Computed values

## transition state for diffusion of Si into the Al-terminated γ-TiAl(110) surface, indices of the four-atom cell, 1.5 Si atoms/nm², between its most stable site on the surface and that up to 2.15 Å deep
rev-vdW-DF2 results
remark: a whole plane shifted sideways, so it may depend on the slab's size; the saddle leads to a state with a displaced host atom
max. host atom displacement: 1.06 Å
deformation energy E_def of the host lattice: 2.83 eV

## clean, adatom-reconstructed silicon(111)-2×2 surface, band of the wag of PH2 bonded to Si (one mode per cell) at the reacting site after the step PH3(g) → PH2* + H* (at an adatom and the nearest rest atom (bare Si and bare Si)), cell area 1.5 nm²
rev-vdW-DF2 results
remark: not checked against measurements; the product may have lower forms
infrared intensity per cell for polarization perpendicular to the surface: 0.1 km/mol

## SnSSe on PtSe2 with the S plane at the interface (S-Sn-Se upward), AbC CbA stacking, stacking order: bottom → top, anions: uppercase, in-plane lattices: strained to match
optB86b-vdW results
remark: not checked against measurements; rough, as the gap is nearly or fully closed; sensitive to the choice of valence shells
relative stacking energy (AbC AcB set to zero): 82.11 meV per unit cell
interlayer separation measured between the facing planes of atoms: 3.643 Å

## LaCl3(10-10), reaction LaI2* + Cl* + HI(g) → LaI3* + HCl(g) at a top La atom (originally bonded to 8 Cl), 1.96 nm² surface cell
HSE06-D3(BJ)//r²SCAN+rVV10 results
remark: not checked against measurements; a state may be metastable
reaction energy of ligand uptake: -0.04 eV

## pristine Pt(111), ordered monolayer of the alcohol C18H38O (R-OH → RO* + ½ H2, R = octadecyl), coverage 5 molecules nm⁻², 1 per surface cell
rev-vdW-DF2 results
remark: this kind of calculation missed its lab check
molecular layer thickness, taken as the vertical distance from the uncoated surface's top atom to the layer's top atom, H not counted: 21.0 Å

## hexagonal La2O3 [P-3m1], F on O's site next to Ge on La's site, charge +1, spin 1/2, on the O site with 6 La at a mean 2.73 Å, about Cs symmetry, nucleus: La with 7 O at 2.34 to 2.69 Å, 3.47 Å from the atom with the most spin, mean of 2 alike
r²SCAN on HSE06 geometries results
remark: this charge is never the stable one
spin-up minus spin-down electron count in the atom's Voronoi cell: 0.006 electrons

## unsupported (-111) nanosheet comprising 6 cationic layers of m-ZrO2 (P21/c), with 2 H2O taken up on each face, doped with 1 La for Zr and 1 interstitial H per 44 Å² cell, dopants in the middle layers
PBEsol on r²SCAN+rVV10 geometries results
remark: not checked against measurements
solution energy relative to hexagonal La2O3, H2O and monoclinic ZrO2: 0.687 eV per La

## Si2N2O [Cmc21], F on O's site next to N on O's site, charge +1, spin 1/2, about Cs symmetry, nucleus: Si with 1 O at 1.62 Å and 3 N at 1.71 to 1.74 Å, 4.18 Å from the atom with the most spin, mean of 2 alike
r²SCAN on HSE06 geometries results
remark: the isotropic part lacks core polarization
isotropic part of the ²⁹Si hyperfine tensor: -3.48 MHz
²⁹Si anisotropic hyperfine parameter b (with A∥ = a + 2b): -0.55 MHz

## transition state for the gas-phase protolysis reaction MoI4 + HCl → MoClI3 + HI, on the S = 1 surface
ωB97X-D3(BJ) results
breaking Mo–I bond length: 2.77 Å
MBO of the breaking Mo–I bond: 0.76
breaking H–Cl bond length: 1.46 Å
MBO of the breaking H–Cl bond: 0.57
d(Mo–Cl) of the forming bond: 2.42 Å
Mayer bond order of the forming Mo-Cl bond: 0.67

## Ge diffusion along the Σ7 (21-30)[0001] symmetric tilt grain boundary in hcp Ru
RPBE results
remark: the same calculation in r2SCAN missed its lab check; may depend on the cell's width
activation energy difference relative to bulk diffusion, along the easiest direction: -2.01 eV
Ea,gb(min) − Ea,bulk + ΔE_seg: -3.15 eV

## a-SiO2 with 4.1 surface OH sites per nm², band of the O-H stretch of hydrogen-bonded OH bonded to Si (the 2nd highest in wavenumber of 3 such; one mode per cell) at the reacting site after the step O-H* + SiMe3(OMe) → O-SiMe2(OMe)* + CH4, cell area 1.5 nm²
PBEsol results
remark: not checked against measurements; one small patch, and a learned potential made the glass; the product may have lower forms
infrared intensity per cell for polarization perpendicular to the surface: 1.5 km/mol

## amorphous oxide of In and Ga in the atomic ratio 1:5, Ga atom (neighbours O at 1.82, 1.87 and 1.91 Å; nearest metal Ga at 2.85 Å; 2.47 Å from the defect) with the most spin in its sphere at an O vacancy holding one H (charge 0; as H on metal; the missing O was bonded to 3 Ga; nearest metals Ga at 1.9 Å, Ga at 1.9 Å, Ga at 2.5 Å, Ga at 3.3 Å and Ga at 3.5 Å)
r2SCAN results
remark: a learned potential made the glass; this form is never the stable one in HSE06
atomic s spin population ρs in the PAW sphere: 0.121 electrons
p-projected spin density integrated over the atomic PAW sphere: 0.114 electrons
net spin of d character in the atom's projector augmented-wave sphere: 0.014 electrons

## Y2O3 (bixbyite), (111) surface, no adsorbates, reaction Y* + 3 CH3OH(g) → Y vacancy holding 3 H + Y(OCH3)3(g) at a top Y atom (originally bonded to 5 O), 1.94 nm² surface cell
HSE06-D3(BJ)//r²SCAN+rVV10 results
remark: r2SCAN+rVV10 missed its lab check on which materials etch
energy change of the overall reaction per etched atom: 1.57 eV

## amorphous oxide of In and Zn in the atomic ratio 1:2, In atom (bonded to 6 O; 3.57 Å from the defect) at an O vacancy holding two H (charge +2; as one H on metal and a hydroxyl; the missing O was bonded to 2 In and 2 Zn; nearest metals Zn at 1.9 Å, In at 2.4 Å, Zn at 2.7 Å, In at 2.7 Å and Zn at 3.1 Å)
HSE06 on r²SCAN geometries results
remark: such values missed their lab check, which had only other elements; a learned potential made the glass; the sign means little, as η is near 1
¹¹⁵In nuclear quadrupole coupling constant (C_Q): -169 MHz

## a-HfO2-coated a-In2O3, O atom (bonded to 2 Hf at 2.02 to 2.06 Å and 1 In at 2.04 Å; 3.1 Å from the defect's centre; 1.2 Å into the amorphous HfO2 from the interface) at interstitial H (charge +1; 1.0 Å into the amorphous In2O3 from the interface) in a stack
r²SCAN ΔSCF on HSE06 geometries results
remark: atoms' shifts narrowly missed their lab check; one small model of the interface
defect-induced shift in the O 1s binding energy of the same atom: 0.39 eV

## polar o-HfO2 with 6.25% of the cations replaced by La and 1.56% of the O sites left vacant as compensation, film constrained in plane to the (111) net of the polar phase, biaxially strained by -1%, own lowest-energy orientation, alloy modeled by one Hf30La2O63 SQS
r²SCAN+rVV10 results
average volume per cation: 33.44 Å3
in-plane film stress, averaged over the two in-plane directions (tensile > 0): -3.6 GPa

## α-Al2O3 [R-3c], Y on Al's site next to a vacancy of Al, charge -3, atom: Y with 7 O at 1.98 to 2.84 Å, part of the defect
r2SCAN results
ground-state partial charge on yttrium from Bader analysis: 2.18 e

## MgSiO3 with an amorphous structure, reaction Mg-O + NH3 → Mg-NH2 + H-O of one molecule with one Mg-O bond, at one typical 2.19 Å bond of the attacked MgO6 unit, leaving-group O attached to 1 Si and 3 Mg, its other bonds at 90°, 90° and 99° to this one
r²SCAN+rVV10 results
remark: not checked against measurements; a learned potential made the glass; other bonds change too; the search is unsure in glasses with a metal
energy of the unreacted molecule adjacent to the bond vs. the isolated molecule and guest-free glass: -0.98 eV

## amorphous mixed oxide of indium, gallium and zinc in the atomic proportions 3:2:1, O atom (bonded to 1 In and 2 Ga at 1.86 to 2.21 Å), defect-free, melt-quenched sample 4
LAK on r²SCAN geometries results
remark: such values missed their lab check; a learned potential made the glass
¹⁷O NMR quadrupolar coupling parameter C_Q: 4.95 MHz

## the reaction Al(CH3)2* + ZrI4* → Al(CH3)2I* + ZrI3* on Al-terminated D023-ZrAl3(110)
rev-vdW-DF2 results
remark: this method puts whole depositions too far uphill
reaction energy at infinite separation of the adsorbed species: 0.30 eV

## glassy Ga2O3, O atom (bonded to 3 Ga; to 4 Ga without the defect; 2.85 Å from the defect) at an O vacancy holding two H (charge +2; as one H on metal and a hydroxyl; the missing O was bonded to 3 Ga; nearest metals Ga at 1.8 Å, Ga at 1.8 Å, Ga at 2.3 Å, Ga at 2.9 Å and Ga at 3.3 Å)
r2SCAN results
remark: not checked against measurements; a learned potential made the glass; without the cell's charged background, about 0.2 eV higher per unit of positive charge; with the core hole its sign may differ
initial-state O 1s core-level shift (CLS) from the mean O binding energy in the defect-free film: -0.04 eV
initial-state O 1s core-level shift (CLS) from the same atom's binding energy in the pristine structure: 0.13 eV

## monoclinic HfO2, S_O–Si_Hf pair, charge +1, spin 1/2, on the O site with 4 Hf at a mean 2.20 Å, about C1 symmetry, nucleus: O with 3 Hf at 2.04 to 2.14 Å, 5.04 Å from the atom with the most spin
HSE06 results
remark: this charge is never the stable one
p-projected spin magnetization within the atom's PAW sphere: 0.015 electrons

## bare β-Si3N4(0001), band of the rock of CH3 bonded to N (mixed with the antisymmetric N-C stretch of CH3 bonded to N; the 3rd highest in wavenumber of 3 such; one mode per cell) at the reacting site after the step SiMe3(NMe2) → SiMe3* + NMe2*, 1.5 nm² cell
PBEsol results
remark: such values missed their lab check in r2SCAN+rVV10; the product may have lower forms
vibrational frequency in the harmonic approximation: 1042 cm-1

## H interstitial near the interface of pseudomorphic Al0.25Ga0.75As with GaAs(001), 7.0 Å into the GaAs from interface 2, bonded to 1 As + 1 Ga at charge +1, bonded to 1 Ga at charge -1, Fermi level at the VBM of GaAs, against H2 molecules
HISS results
remark: one site in one model; not checked against measurements
E^f (q = +1): 0.65 eV
E^f (q = 0): 2.08 eV

## SiH(NMe2)3 adsorbed on W(110), with half a layer of O in threefold hollows (2×1), coverage 0.88 per nm², reacted: split into SiC6H18N3 (on O) and H (on W), 1 Si-H bond opened
vdW-DF2 results
remark: not checked against measurements; other products may be lower
reactive chemisorption energy, gas-phase reference (negative = exothermic): -1.10 eV

## Ti [P63/mmc], free-standing 2.9 nm thick (10-11) film, 26 atomic layers, both faces Ti-terminated and cut 0.37 Å above the next layer
PBEsol on rescaled r²SCAN geometries results
remark: this method missed its lab check on elements' work functions
work function Φ: 4.19 eV

## reaction MoO2Cl2 + CH3C(O)OH → MoO2(CH3C(O)O)Cl + HCl in the gas phase
ωB97M-V//ωB97X-D3(BJ) results
remark: this method missed its lab check on activation energies
H(TS) − H(separated reactants) at 298 K on the singlet (S = 0) surface: 15.3 kJ/mol

## ZB InP, Mg_In–V_P pair, charge +1, spin 1/2, about C3v symmetry, nucleus: P with 4 In at 2.52 to 2.59 Å, 2.52 Å from the atom with the most spin, mean of 6 alike
DD-PBE0 on HSE06 geometries results
remark: this charge is never the stable one; the isotropic part lacks core polarization
isotropic ³¹P hyperfine coupling constant: 10.5 MHz
anisotropic part of the ³¹P hyperfine tensor, (A∥ − a_iso)/2: 5.51 MHz

## MgO [Fm-3m], Pt_Mg defect, M_tot = 1 μ_B at q = +1, M_tot = 2 μ_B at q = 0
DD-r²SCAN results
mass-weighted displacement ΔQ between charge states +1 and 0: 1.67 amu^½ Å
peak atomic displacement for the +1/0 charge-state pair: 0.17 Å

## amorphous mixed oxide of indium, gallium and zinc in the atomic proportions 1:1:2, O atom (neighbours Ga at 1.82 Å (which has 4 O), Zn at 1.93 Å (4 O), Ga at 1.93 Å (4 O); 2.91 Å from the defect) at an O vacancy (charge 0; the missing O was bonded to 2 In and 1 Ga; nearest metals Ga at 1.5 Å, In at 1.7 Å, In at 2.2 Å, Ga at 3.3 Å and Ga at 3.5 Å)
LAK ΔSCF on r²SCAN geometries results
remark: not checked against measurements; a learned potential made the glass
O 1s chemical shift in binding energy, referenced to the average of all O sites in the defect-free film: 0.20 eV

## aqueous cleavage of the Si-P bond of SiH2(OH)-PH2 (a cluster model of phosphorus-doped silicon) by acid hydrolysis with H3O⁺, reactants plus 3 explicit H2O, etchant conc. 1 M, direct non-adduct route
r²SCAN-D4/SMD//B3LYP-D4 results
remark: this method missed its lab check; probably too high, as the hydronium must stay beside the bond
G_rel of the reactant complex (RC) at 25 °C, with the infinitely separated reactants set to zero: 31.3 kJ/mol
G_rel of the first TS (H transfer) at 25 °C, referenced to the free reactants: 63.2 kJ/mol
free energy of the intermediate before bond cleavage with respect to the isolated reactants at 25 °C: 55.2 kJ/mol
product-complex free energy at 25 °C, referenced to the free reactants: -34.6 kJ/mol

## amorphous mixed oxide of indium, gallium and zinc in the atomic proportions 1:4:1, O atom (neighbours Ga at 1.84 Å (which has 4 O), Ga at 1.90 Å (5 O), Ga at 1.91 Å (3 O); 2.96 Å from the defect) at an O vacancy (charge 0; the missing O was bonded to 1 In and 2 Ga; nearest metals Ga at 1.3 Å, Ga at 1.7 Å, In at 2.5 Å, Ga at 3.1 Å and Ga at 3.4 Å)
LAK with a full core hole on r²SCAN geometries results
remark: such values missed their lab check; a learned potential made the glass
O K-edge onset energy relative to that of the same atom in the defect-free cell: -0.37 eV
E_centroid(with defect) − E_centroid(without defect) for the same atom's O K-edge absorption: -0.03 eV